First-principles data

r²SCAN run on bismuth cobaltate (Pnma), (1 0 0) face, 10.9 Å thick film finished: computed smallest direct gap = 0.598 eV
HSEsol+SOC run on perovskite SrIrO3, (0 0 1) face, 11.0 Å thick film finished: computed smallest direct gap = 0.445 eV
HSE06 run on In2TeMoO8 (Cmmm), (0 1 0) face, 10.4 Å thick film finished: computed smallest direct gap = 0.716 eV
optB88-vdW run on Cd3ZnS3Se (Cm), (0 1 0) face, 6.1 Å thick film finished: computed smallest direct gap = 1.965 eV